Calculated properties

Q: What does transition-state theory on r²SCAN+rVV10 give for the reaction [C4H9S]* + SiH(NMe2)3 → NMe2* + [C4H9S]SiH(NMe2)2 (SiH(NMe2)3 = tris(dimethylamino)silane) at a full inhibitor layer of butanethiol (bound by BuSH → C4H9S* + ½ H2; 5.7 per nm²) on bare ruthenium(0001) (1.57 nm² cell, gas at 10 Pa) (remark: not checked against measurements; from a constrained structure, not a true saddle; with estimated vibrations)?
A: The log10 of the pre-exponential factor for the reaction from the adsorbed state in s⁻¹ at 250 °C is 10.4 and the log k (base 10, k in s⁻¹) for the surface reaction from the adsorbed state at 250 °C is -50.3.

Task: estimate the r²SCAN+rVV10 result for the reaction O-[C10H23Si]* + MoO2Cl2 → O-MoOCl2(O[C10H23Si])* at a full inhibitor layer of (dimethylamino)dimethyl(octyl)silane (bound by SiMe2(nOct)(NMe2) + H* → SiC10H23* + C2H7N; 2.8 per nm²) on amorphous SiO₂ surface with an OH density of 4.1 nm⁻² (1.45 nm² cell) (remark: not checked against measurements; an unconfirmed saddle; one patch of a glass that a learned potential made; the slab has a lower form).
Answer: transition-state energy referenced to the reactants at infinite separation 1.34 eV and ΔE‡ (from the adsorbed state) 2.01 eV

Task: estimate the transition-state theory on optB88-vdW//r²SCAN+rVV10 result for the reaction [C6H5N]H* + AlCl3 → [C6H5N]AlCl2* + HCl at a full inhibitor layer of aniline (bound by aniline → C6H6N* + ½ H2; 2.6 per nm²) on bare molybdenum(110) (1.54 nm² cell, gas at 10 Pa) (remark: not checked against measurements; from a constrained structure, not a true saddle; the products lie above the transition state; with estimated vibrations).
Answer: log₁₀ of the net reaction rate per surface site (s⁻¹) at 150 °C, side reactions ignored -12.2, log₁₀ of the net reaction rate per surface site (s⁻¹) at 250 °C, side reactions ignored -7.0 and log₁₀ of the net reaction rate per surface site (s⁻¹) at 350 °C, side reactions ignored -3.7

Task: estimate the transition-state theory on r²SCAN+rVV10 result for the reaction HfCl4 → HfCl3* + Cl* at a full inhibitor layer of 1,2,4-triazole (bound by triazole + OH* → C2H2N3* + H2O; 4.2 per nm²), less one molecule per cell, on amorphous HfO₂ surface with an OH density of 6.7 nm⁻² (1.19 nm² cell, gas at 10 Pa) (remark: not checked against measurements; an unconfirmed saddle; one patch of a glass that a learned potential made; the product can fall back, so it assumes a further step that takes 1 s; with estimated vibrations).
Answer: log₁₀ of the net reaction rate per surface site (s⁻¹) at 150 °C, side reactions ignored -0.6, log₁₀ of the net reaction rate per surface site (s⁻¹) at 250 °C, side reactions ignored 0.0 and log₁₀ of the net reaction rate per surface site (s⁻¹) at 350 °C, side reactions ignored -1.9

Task: estimate the transition-state theory on r²SCAN+rVV10 result for the reaction Hf(NMe2)4 → C8H23HfN4* + H* (by C-H scission; Hf(NMe2)4 = tetrakis(dimethylamido)hafnium) at a full inhibitor layer of phenol (bound by phenol → C6H5O* + ½ H2; 2.7 per nm²), less one molecule per cell, on bare tungsten(110) (1.48 nm² cell, gas at 10 Pa) (remark: not checked against measurements; an unconfirmed saddle; assumes that the H is carried off; its electronic state is in doubt; with estimated vibrations).
Answer: log₁₀ of the net reaction rate per surface site (s⁻¹) at 150 °C, side reactions ignored 0.1, log₁₀ of the net reaction rate per surface site (s⁻¹) at 250 °C, side reactions ignored -1.3 and log₁₀ of the net reaction rate per surface site (s⁻¹) at 350 °C, side reactions ignored -2.1

Task: estimate the r²SCAN+rVV10 result for the reaction RuCp2 → Ru(C5H5)* + C5H5* (RuCp2 = bis(cyclopentadienyl)ruthenium) on amorphous MoO3 with 4.1 OH per nm² (a model of molybdenum's native oxide) (1.46 nm² cell) (remark: not checked against measurements; one patch of a glass that a learned potential made).
Answer: reaction energy before product desorption, relative to the separated reactants 1.61 eV

Q: What does transition-state theory on r²SCAN+rVV10 give for the reaction C6H9* + H2O → BuCCH + OH* at a full inhibitor layer of 1-hexyne (bound by BuCCH → C6H9* + ½ H2; 6.1 per nm²) on bare copper(111) (1.48 nm² cell, gas at 10 Pa) (remark: this method missed its lab check on layers' densities and losses; includes a rearrangement of the surface; other bonds change too)?
A: The log₁₀ of the net reaction rate per surface site (s⁻¹) at 150 °C, side reactions ignored is -10.1, the log₁₀ of the net reaction rate per surface site (s⁻¹) at 250 °C, side reactions ignored is -6.9, the log₁₀ of the net reaction rate per surface site (s⁻¹) at 350 °C, side reactions ignored is -4.8 and the log₁₀ of the net reaction rate per surface site (s⁻¹) at 450 °C, side reactions ignored is -3.7.

Task: estimate the transition-state theory on rev-vdW-DF2//r²SCAN+rVV10 result for the reaction O-H* + RuCp2 → O-Ru(C5H5)* + CpH (RuCp2 = bis(cyclopentadienyl)ruthenium) on ZnO(0001) (wurtzite, hydroxylated, bridging OH 5.6/nm²) (1.08 nm² cell, gas at 10 Pa) (remark: this method missed its lab check on sticking probabilities; the polar slab has an unscreened field).
Answer: log₁₀ of the net reaction rate per surface site (s⁻¹) at 150 °C, side reactions ignored -14.3, log₁₀ of the net reaction rate per surface site (s⁻¹) at 250 °C, side reactions ignored -11.7, log₁₀ of the net reaction rate per surface site (s⁻¹) at 350 °C, side reactions ignored -9.9 and log₁₀ of the net reaction rate per surface site (s⁻¹) at 450 °C, side reactions ignored -8.6

Q: What does transition-state theory on rev-vdW-DF2//r²SCAN+rVV10 give for H2 adsorbed on TiN(111), with a full layer of O in the places of the next N, and H on one O in three, carrying the product of O-H* + Ru(acac)2(CO)2 → O-Ru(acac)(CO)2* + Hacac (1.62 nm² cell) (remark: not checked against measurements; the precursor's own reaction is doubtful)?
A: The log10 of the first-order rate constant for molecular desorption in s⁻¹ at 250 °C is 13.0, the log10 of the first-order rate constant for molecular desorption in s⁻¹ at 350 °C is 13.0 and the log10 of the first-order rate constant for molecular desorption in s⁻¹ at 450 °C is 12.9.

Q: What does transition-state theory on HSE06-D3(BJ)//r²SCAN+rVV10 give for the reaction Si-H* + MoCl5 → Si-Cl* + MoHCl4 at a full inhibitor layer of butanethiol (bound by BuSH + NH2* → C4H9S* + NH3; 3.4 per nm²), less one molecule per cell, on 2×1 reconstruction of Si(100) with one NH₂ and one H coadsorbed on each dimer and NH₂ at the same end of every dimer in a row (1.18 nm² cell, gas at 10 Pa) (remark: not checked against measurements; an electron may have moved between the precursor and the surface; its electronic state is in doubt; with estimated vibrations)?
A: The log₁₀ of the net reaction rate per surface site (s⁻¹) at 250 °C, side reactions ignored is 2.7, the log₁₀ of the net reaction rate per surface site (s⁻¹) at 400 °C, side reactions ignored is 2.0 and the log₁₀ of the net reaction rate per surface site (s⁻¹) at 550 °C, side reactions ignored is 1.6.

Q: What does optB88-vdW//r²SCAN+rVV10 give for the reaction MoO(OH)(acac)2* + H2 → MoHO(OH)(acac)* + Hacac on AlN(0001), with NH2 on three in four of the top Al atoms and NH3 on the rest, carrying the product of N-H* + MoO2(acac)2 → N-MoO(OH)(acac)2* (1.00 nm² cell) (remark: not checked against measurements; an unconfirmed saddle; the adsorbed and transition states count from slightly different forms of the surface; the polar slab has an unscreened field; the precursor's own reaction is doubtful; the saddle covers only part of the step)?
A: The ΔE‡ (from the adsorbed state) is 0.97 eV.

Q: What does transition-state theory on HSE06-D3(BJ)//r²SCAN+rVV10 give for the reaction N-H* + RuO4 → N-RuO3(OH)* on β-Si₃N₄(0001) covered with Cl (6.0 nm⁻²) and NH (6.0 nm⁻²) (1.50 nm² cell, gas at 10 Pa) (remark: r2SCAN+rVV10 missed its lab check on sticking probabilities; with estimated vibrations)?
A: The log k (base 10, k in s⁻¹) for the surface reaction from the adsorbed state at 250 °C is -20.1.

Q: What does r²SCAN+rVV10 give for the reaction O-H* + Hf(NMe2)4 → O-Hf(NMe2)3* + HNMe2 (with further changes of bonds; Hf(NMe2)4 = tetrakis(dimethylamido)hafnium) on GaN(0001), with OH on three in four of the top Ga atoms and H2O on the rest (1.05 nm² cell) (remark: not checked against measurements; the polar slab has an unscreened field; the slab has a lower form)?
A: The ΔE_r for non-interacting reactants going to non-interacting products, with the surface annealed is -4.30 eV.